Calculated properties

With r²SCAN, we obtain for a Si dangling bond (backed by three Si, a centre of the Pb family) with added F near the interface of SiO2 on strained Si0.75Ge0.25(110), lattice-matched in-plane to Si (located in Si0.75Ge0.25, interface 2 at a distance of 0.8 Å) (remark: one site in one model; shallow levels aren't counted; a lower structure may be missing) a q (E_VBM ≤ EF ≤ E_CBM, Si0.75Ge0.25) of 0.00 e. With r²SCAN, we obtain for a Si dangling bond (backed by one Ge, one O and one Si) with Al in place of the Si near the interface of HfO2/SiO2 on Si0.75Ge0.25(001) strained to Si (0.6 Å into the Si0.75Ge0.25 from interface 1, its upper (001) face against SiO2) (remark: one site in one model; shallow levels aren't counted) a q (E_VBM ≤ EF ≤ E_CBM, Si0.75Ge0.25) of 0.00 e.